reaction Mo((CH3)3CN)2Cl2(g) + 2/3 BH3(g) → Mo(s) + 2 CH3C(CH2)CH3(g) + 2/3 BCl3(g) + 2 H2(g) + N2(g) by ωB97M-V with measured sublimation enthalpies (remark: this method missed its lab check) => reaction enthalpy at 298 K -0.73 eV
reaction Ru(CH2CHCHCH2)(CO)3(g) + 1/3 (CH3)3CNH2(g) → Ru(s) + CH2CHCHCH2(g) + 5/6 CH3CCH(g) + 3/2 CO2(g) + 1/3 HCN(g) by CCSD(T) with measured sublimation enthalpies => reaction enthalpy at 298 K 1.71 eV
reaction Rh(acac)(cod)(g) + 25/2 H2(g) → Rh(s) + 2 CO(g) + 11 CH4(g), acac: acetylacetonate, cod: 1,5-cyclooctadiene by CCSD(T) with measured sublimation enthalpies => reaction enthalpy at 298 K -8.12 eV
reaction Ir(MeCp)(cod)(g) + 9/2 CH3OH(g) → Ir(s) + 7 C2H4(g) + 9/2 HCHO(g), cod: 1,5-cyclooctadiene by ωB97M-V with measured sublimation enthalpies (remark: this method missed its lab check) => reaction enthalpy at 298 K 6.42 eV